DFT results

| Formula | Space group | Functional | Result |
|---|---|---|---|
| monoclinic BiLuYb2O6 | P21/c | DFT-r2SCAN | Bader partial charge averaged over Yb sites 2.10 e; Bader partial charge averaged over Lu sites 2.18 e; Bader partial charge averaged over Bi sites 1.91 e; Bader partial charge averaged over O sites -1.38 e |
| orthorhombic pentacopper silicide | Cmmm | DFT-r2SCAN | Bader partial charge averaged over Cu sites -0.02 e; Bader partial charge averaged over Si sites 0.08 e |
| monoclinic C3HF6KO4S2 | C2/c | r2SCAN+rVV10 | Bader partial charge averaged over K sites 0.91 e; Bader partial charge averaged over H sites 0.17 e; Bader partial charge averaged over C sites 1.03 e; Bader partial charge averaged over O sites -1.39 e; Bader partial charge averaged over S sites 2.69 e; Bader partial charge averaged over F sites -0.67 e |
| orthorhombic CuRh6Cr5 | Immm | DFT-r2SCAN | Bader partial charge averaged over Cr sites 0.84 e; Bader partial charge averaged over Rh sites -0.71 e; Bader partial charge averaged over Cu sites 0.05 e |
| BaGa2H2 | P-3m1 | DFT-r2SCAN | Bader partial charge averaged over Ba sites 1.38 e; Bader partial charge averaged over Ga sites -0.13 e; Bader partial charge averaged over H sites -0.55 e |
| Sr3CoRu2O9 | P-3m1 | r2SCAN+U | Bader partial charge averaged over Sr sites 1.65 e; Bader partial charge averaged over Co sites 1.51 e; Bader partial charge averaged over Ru sites 2.10 e; Bader partial charge averaged over O sites -1.18 e |
| tetragonal Al2IrNb | P4/mmm | DFT-r2SCAN | Bader partial charge averaged over Nb sites 0.01 e; Bader partial charge averaged over Ir sites -2.80 e; Bader partial charge averaged over Al sites 1.40 e |
| hexagonal Al3CuRh2Zr3 | P-62m | DFT-r2SCAN | Bader partial charge averaged over Zr sites 1.57 e; Bader partial charge averaged over Rh sites -2.38 e; Bader partial charge averaged over Cu sites -2.55 e; Bader partial charge averaged over Al sites 0.87 e |